Simulation summary

Crystal; Symmetry; System; Functional; Result
CuTi2(PO4)3; R-3c; Cu 2p3/2 core level; DFT-HSE06; binding energy below the valence band edge 928.51 eV
Al5O12Y3 garnet; -; 2p core orbital of aluminum, reference: aluminium, in space group 225; DFT-r2SCAN; "binding energy below the valence band edge 71.30 eV; shift in binding energy -1.40 eV; initial-state core-level shift -3.81 eV; screening contribution to ΔE_B 2.41 eV"
zinc-blende AlP; -; 2p core orbital of aluminum, reference: aluminium, in space group 225; DFT-r2SCAN; "binding energy below the valence band edge 72.36 eV; shift in binding energy -0.34 eV; initial-state core-level shift -1.17 eV; screening contribution to ΔE_B 0.82 eV"
monoclinic Na2Si3O7·H2O; P21/c, no. 14; 1s core orbital of oxygen; DFT-HSE06; binding energy below the valence band edge 528.16 eV
tetragonal Ag2O12P4Sr; P4/nbm, no. 125; 2p core orbital of phosphorus, reference: CoP, in space group 62; DFT-r2SCAN; "binding energy below the valence band edge 132.89 eV; shift in binding energy 3.39 eV; initial-state core-level shift 0.68 eV; screening contribution to ΔE_B 2.71 eV"
rutile SnO2; P42/mnm; O 1s core level, reference: IrO2, in space group 136; DFT-r2SCAN; "binding energy below the valence band edge 528.53 eV; shift in binding energy -1.47 eV; initial-state core-level shift -3.13 eV; screening contribution to ΔE_B 1.66 eV"
trigonal Dy2O3; P-3m1, no. 164; 1s core orbital of oxygen, reference: IrO2, in space group 136; DFT-r2SCAN; "binding energy below the valence band edge 527.71 eV; shift in binding energy -2.29 eV; initial-state core-level shift -3.88 eV; screening contribution to ΔE_B 1.59 eV"
monoclinic O4VZr; P2/c, no. 13; 2p3/2 core orbital of vanadium; r²SCAN+U; binding energy below the valence band edge 516.32 eV